Computed values

GAM predicts that the K<sub>2</sub>TeBr<sub>4</sub>I<sub>2</sub> (001) surface (space group C2/m, #12) (12.9 Å slab) has a theoretical bandgap energy of 2.08 eV.
r²SCAN predicts that a neutral bismuth-on-iron antisite (Bi<sub>Fe</sub>) in FeBiO<sub>4</sub> (space group I4<sub>1</sub>md, #109) (36-atom simulation cell, with respect to the elemental phases) (remark: doubtful: the cells may be in different spin or electronic states, so their differences needn't come from the stated change) has a defect formation energy of 1.28 eV.
vdW-DF3-opt1 gives InBi (space group P4/nmm, #129) a density of states within about 0.4 eV of the Fermi energy of 0.318 states/eV per atom.
HSE06 gives RhCoPt<sub>2</sub> (space group R-3m, #166) a theoretical bandgap energy of 0.00 eV.
optB88-vdW gives the (101) surface of Nb5Ir4Rh (space group P4/mmm) (5.6 Å film) an electron work function of 3.95 eV.
rVV10 gives an yttrium-on-tantalum substitution (Y<sub>Ta</sub>) (site 3 of 3) in 4H(a)-TaSe<sub>2</sub> (6.25% Y substitution) a density of states within about 0.4 eV of the Fermi energy of 0.641 states/eV per atom.
WC predicts that a neutral P vacancy (site 1 of 4) in Ga4BNP4 (space group Cm) (30-atom cell) has a M<sub>tot</sub> per cell of 0.996 Bohr magnetons and a max. atomic spin moment m<sub>s</sub> of 0.174 Bohr magnetons.
MACE-MPA-0 (machine-learned potential) gives MnCoFe<sub>6</sub>Pd<sub>2</sub>Ni<sub>2</sub> (space group Pm, #6) a V/N of 12.4 Å^3/atom.
r²SCAN+rVV10 gives a freestanding sheet of MnS<sub>2</sub> (space group R-3m, #166) (4 monolayers) a max. atomic spin moment m<sub>s</sub> of 3.107 Bohr magnetons and an orbital magnetic moment of the most magnetic element of 0.003 Bohr magnetons.
TM gives the Ag<sub>2</sub>CdSiS<sub>3</sub>Te (010) surface (space group Cm, #8) (3.9 Å slab) (remark: doubtful: it includes the strain energy of another functional's geometry) a specific surface energy of 0.40 J/m².
r²SCAN+D3(BJ) gives a freestanding sheet of HfSn<sub>2</sub>S<sub>3</sub>Se<sub>3</sub> (space group R3, #146) (1L) (remark: doubtful) an ionization energy of 6.37 eV.
HSE03 gives the (101) surface of LaCr2P2 (space group I4/mmm) (10.7 Å film) (remark: doubtful) an electron work function of 4.23 eV.
PBEsol predicts that ordered Ba<sub>0.75</sub>Sr<sub>0.25</sub>SbH (space group P1, #1) has a V/N of 26.7 Å^3/atom.
PBEsol predicts that the (110) surface of MgYAu2 (space group P4/mmm) (4.8 Å film) (remark: doubtful) has a density of states within about 0.2 eV of the Fermi energy of 0.825 states/eV per atom.
PBEsol gives Ir<sub>3</sub>Pt (space group I4/mmm, #139) a density of states within about 0.2 eV of the Fermi energy of 1.049 states/eV per atom and an average electron speed at the Fermi level of 4.892 10⁵ m/s.
HSE03 gives the HgZn<sub>2</sub>Se<sub>3</sub> (010) surface (space group Cc, #9) (18.5 Å slab) an electron affinity (EA) of 4.41 eV.
GAM predicts that the Sc<sub>4</sub>Zn (101) surface (space group I4/mmm, #139) (6.4 Å slab) has an electron work function of 2.91 eV.
PET-OMat-S (machine-learned potential) gives Te substituting for P in MoPAs (space group C2/m) (1 in 12) a ΔE<sub>sub</sub> of 1.52 eV.
PET-OMat-S (machine-learned potential) gives LaCoPdP<sub>2</sub> (space group P4/nmm, #129) a frequency of the lowest Γ-point optical mode (negative values denote imaginary frequencies) of 88.56 cm^-1.
PBEsol gives the Y<sub>3</sub>Ag<sub>3</sub>Si<sub>2</sub>Ge (10-10) surface (space group P-62m, #189) (12.1 Å slab) a density of states within about 0.2 eV of the Fermi energy of 0.277 states/eV per atom.
PBEsol gives a zinc-on-palladium substitution (Zn<sub>Pd</sub>) in PdSn<sub>5</sub> (space group Fmmm, #69) (1 out of 4) (remark: doubtful) a ΔE<sub>sub</sub> of 1.31 eV.
rev-vdW-DF2 predicts that Ca<sub>2</sub>AsI (space group R-3m, #166) has a theoretical smallest direct gap of 1.837 eV.
HSE06+D3(BJ) gives O substituting for Se (site 4 of 5) in Pt5SSe5Te4 (space group P3m1) (1 in 15) a density of states within about 0.4 eV of the Fermi energy of 0.217 states/eV per atom.
LDA gives the ordered CaMg<sub>1.5</sub>Zn<sub>0.5</sub> (10-10) surface (space group P6<sub>3</sub>/mmc, #194) (10.6 Å slab) an electron work function of 3.09 eV.